Calculated properties

formula & symmetry & functional & result \\
\hline
Ba4Cu3O6Se & Im-3m & r2SCAN & selenium electric field gradient (V_zz) 0.00 ×10²¹ V/m² \\
Sc2Ga3Si2 & C2/m & r2SCAN & scandium electric field gradient (V_zz) -1.20 ×10²¹ V/m²; quadrupole asymmetry parameter for scandium 0.89; magnitude of C_Q(Sc) 6.39 MHz; max. NQR freq. (Sc) 1.25 MHz; silicon electric field gradient (V_zz) 1.25 ×10²¹ V/m²; quadrupole asymmetry parameter for silicon 0.83 \\
C7H3N2O6Rb & C2/c & r²SCAN+rVV10 & rubidium electric field gradient (V_zz) 5.61 ×10²¹ V/m²; quadrupole asymmetry parameter for rubidium 0.09; magnitude of C_Q(Rb) 18.1 MHz; max. NQR freq. (Rb) 9.06 MHz; nitrogen electric field gradient (V_zz) -2.36 ×10²¹ V/m²; quadrupole asymmetry parameter for nitrogen 0.06 \\
LaSnSb2 & P4/nmm & r²SCAN+rVV10 & lanthanum electric field gradient (V_zz) 8.69 ×10²¹ V/m²; quadrupole asymmetry parameter for lanthanum 0.00; magnitude of C_Q(La) 43.3 MHz; max. NQR freq. (La) 9.28 MHz; tin electric field gradient (V_zz) 7.78 ×10²¹ V/m²; quadrupole asymmetry parameter for tin 0.00 \\